Relaxed structures from a DFT study of the etch step (*Ge)(*GeH)Ge(OH)2 + H2O(g) → (*GeH)Ge(OH)3 + *GeH (H2O breaking the Ge-Ge back bond; once the site has reacted with 1 H2O) on Ge(110), with one H on each top Ge atom

They can include metastable forms, forms that only their symmetry keeps from distorting, and reference structures, such as a clean host or a free molecule. Many lattices were held, and may come from another functional. Learned potentials proposed many of the starting structures, and made any amorphous part.

A slab (60 Ge, 28 H and 3 O atoms), relaxed in r2SCAN+rVV10 with the first 24 atoms held:
91
Lattice="11.9997 0 0 0 11.3135 0 0 0 27.5" pbc="T T F"
H 2 0.518 6
H 6 0.518 6
H 10 0.518 6
H 0 3.724 6
H 4 3.724 6
H 8 3.724 6
H 2 6.175 6
H 6 6.175 6
H 10 6.175 6
H 0 9.381 6
H 4 9.381 6
H 8 9.381 6
Ge 2 1.414 7.253
Ge 6 1.414 7.253
Ge 10 1.414 7.253
Ge 0 2.828 7.253
Ge 4 2.828 7.253
Ge 8 2.828 7.253
Ge 2 7.071 7.253
Ge 6 7.071 7.253
Ge 10 7.071 7.253
Ge 0 8.485 7.253
Ge 4 8.485 7.253
Ge 8 8.485 7.253
Ge 2.005 0.007 9.237
Ge 7.997 4.244 9.233
Ge 11.997 4.242 9.235
Ge 1.997 5.653 9.24
Ge 5.995 5.652 9.236
Ge 9.999 5.656 9.234
Ge 0.009 9.905 9.233
Ge 3.997 9.898 9.237
Ge 8 9.9 9.236
Ge 6 11.312 9.232
Ge 10.002 11.311 9.238
Ge 3.997 4.237 9.257
Ge 2.001 1.416 11.235
Ge 6.007 1.403 11.229
Ge 10 1.415 11.23
Ge 0.001 2.834 11.236
Ge 8.002 2.83 11.225
Ge 1.998 7.046 11.249
Ge 5.99 7.062 11.231
Ge 10.015 7.085 11.215
Ge 0.009 8.492 11.227
Ge 3.988 8.472 11.227
Ge 7.997 8.475 11.225
Ge 4.011 2.818 11.269
Ge 8.041 4.288 13.185
Ge 6.024 5.668 13.245
Ge 10.037 5.69 13.211
Ge 3.982 9.871 13.224
Ge 7.99 9.875 13.225
Ge 11.986 9.91 13.22
Ge 1.997 11.306 13.216
Ge 5.981 11.257 13.177
Ge 9.97 11.309 13.218
Ge 0.008 4.228 13.25
Ge 4.053 4.213 13.297
Ge 2.025 5.631 13.264
H 5.941 0.825 14.436
Ge 1.928 1.372 15.211
Ge 9.94 1.412 15.197
Ge 11.948 2.763 15.208
Ge 8.151 3.036 15.247
Ge 1.989 7.095 15.222
Ge 5.995 7.094 15.224
Ge 10.012 7.095 15.207
Ge -0.001 8.493 15.198
Ge 3.99 8.478 15.226
Ge 8.003 8.47 15.219
Ge 3.679 3.039 15.441
H 6.78 2.383 15.459
H 2.965 4.151 16.26
H 1.92 0.448 16.447
H 8.421 4.022 16.397
H 9.903 0.522 16.464
H 11.968 3.653 16.475
H 1.949 6.238 16.509
H 5.993 6.168 16.471
H 10.034 6.185 16.459
H 0.004 9.397 16.455
H 4 9.402 16.465
H 8.009 9.393 16.464
H 6.715 0.611 16.966
O 5.77 0.529 17.143
Ge 5.007 2.13 17.275
O 6.265 3.091 18.098
H 6.034 4.024 18.158
O 3.654 1.849 18.398
H 3.942 1.303 19.139

A slab (60 Ge, 28 H and 3 O atoms), relaxed in r2SCAN+rVV10 with the first 24 atoms held:
91
Lattice="11.9997 0 0 0 11.3135 0 0 0 27.5" pbc="T T F"
H 2 0.518 6
H 6 0.518 6
H 10 0.518 6
H 0 3.724 6
H 4 3.724 6
H 8 3.724 6
H 2 6.175 6
H 6 6.175 6
H 10 6.175 6
H 0 9.381 6
H 4 9.381 6
H 8 9.381 6
Ge 2 1.414 7.253
Ge 6 1.414 7.253
Ge 10 1.414 7.253
Ge 0 2.828 7.253
Ge 4 2.828 7.253
Ge 8 2.828 7.253
Ge 2 7.071 7.253
Ge 6 7.071 7.253
Ge 10 7.071 7.253
Ge 0 8.485 7.253
Ge 4 8.485 7.253
Ge 8 8.485 7.253
Ge 2.007 0.006 9.237
Ge 10.003 0 9.238
Ge 7.996 4.245 9.233
Ge 11.997 4.242 9.236
Ge 1.996 5.654 9.24
Ge 5.994 5.654 9.236
Ge 9.999 5.656 9.235
Ge 0.009 9.906 9.233
Ge 4 9.897 9.239
Ge 8.002 9.9 9.236
Ge 6.002 11.312 9.232
Ge 3.996 4.239 9.253
Ge 2.003 1.414 11.237
Ge 6.008 1.403 11.227
Ge 10.003 1.417 11.233
Ge 0.005 2.834 11.239
Ge 8.002 2.83 11.225
Ge 1.996 7.052 11.246
Ge 5.991 7.068 11.229
Ge 10.012 7.085 11.217
Ge 0.008 8.495 11.227
Ge 3.988 8.476 11.232
Ge 7.997 8.481 11.229
Ge 4.012 2.819 11.262
Ge 8.034 4.29 13.186
Ge 6.022 5.676 13.242
Ge 10.036 5.686 13.212
Ge 3.99 9.879 13.228
Ge 7.99 9.881 13.231
Ge 11.991 9.911 13.223
Ge 2.002 11.309 13.224
Ge 5.986 11.268 13.183
Ge 9.975 11.308 13.221
Ge 0.009 4.228 13.252
Ge 4.05 4.227 13.278
Ge 2.021 5.639 13.26
H 5.949 0.839 14.437
Ge 1.937 1.388 15.215
Ge 9.946 1.4 15.207
Ge 11.946 2.764 15.211
Ge 8.142 3.003 15.231
Ge 1.993 7.103 15.221
Ge 6.004 7.091 15.227
Ge 10.01 7.094 15.206
Ge 4 8.478 15.223
Ge 8.005 8.474 15.223
Ge 11.998 8.492 15.2
Ge 3.672 3.073 15.424
H 6.77 2.369 15.495
H 2.937 4.187 16.22
H 8.398 3.994 16.399
H 1.947 0.476 16.462
H 9.908 0.518 16.476
H 11.963 3.657 16.476
H 1.953 6.243 16.506
H 5.997 6.163 16.47
H 10.031 6.181 16.457
H 4.002 9.395 16.469
H 8.011 9.392 16.47
H 11.998 9.396 16.458
O 5.679 0.613 16.983
Ge 4.978 2.225 17.286
H 6.79 3.663 17.618
H 5.582 0.084 17.786
O 6.083 3.305 18.169
O 3.769 1.898 18.555
H 3.808 2.588 19.228
